Simulation summary

Task: estimate the r2SCAN with a full core hole result for an O atom (neighbours Zn at 2.05 Å (which has 4 O), In at 2.08 Å (5 O), In at 2.17 Å (6 O), In at 2.18 Å (6 O)) in amorphous In-Ga-Zn-O (In:Ga:Zn = 5:1:6) (defect-free, melt-quenched sample 1, broadened by 1 eV, energy scale aligned to the experimental peak of ZnO) (remark: such values missed their lab check; a learned potential made the glass).
Answer: oxygen K-edge XAS onset (0.25 Mb cross-section threshold) 531.66 eV, intensity-weighted mean energy of the O K-edge absorption (528–548 eV) 538.31 eV, 1st peak energy in O K-XANES (of 2 peaks) 534.2 eV and E_peak (O K-edge XAS, 2nd of 2 peaks) 537.4 eV

Task: estimate the r2SCAN with half a core hole result for an O atom (neighbours In at 2.07 Å (which has 5 O), In at 2.08 Å (6 O), In at 2.10 Å (5 O); 2.94 Å from the defect) at an O vacancy (charge +2; the missing O was bonded to 3 In; nearest metals In at 2.4 Å, In at 2.6 Å, In at 2.8 Å, In at 3.8 Å and In at 3.9 Å) in amorphous In2O3 (convolved with a 1 eV broadening function, energies calibrated on the observed peak of ZnO) (remark: such values missed their lab check; a learned potential made the glass).
Answer: oxygen K-edge XAS onset (0.25 Mb cross-section threshold) 530.78 eV, intensity-weighted mean energy of the O K-edge absorption (528–548 eV) 538.35 eV, 1st peak energy in O K-XANES (of 4 peaks) 533.0 eV, E_peak (O K-edge XAS, 2nd of 4 peaks) 535.7 eV, energy position of peak 3 of 4 in the O K-edge absorption spectrum 539.5 eV and 4th peak energy in O K-XANES (of 4 peaks) 541.9 eV